Computed values

| Crystal | Symmetry | System | Functional | Remark | Result |
|---|---|---|---|---|---|
| KLi$_{2}$SbSe$_{4}$ | No. 121 | - | DFT-PBEsol | - | mean atomic volume 26.6 A^3/atom |
| Hf$_{2}$TiS$_{6}$ | No. 164 | -2% (0001) biaxial strain | rVV10 | without LO-TO splitting | highest Γ-point phonon frequency 346 cm^-1 |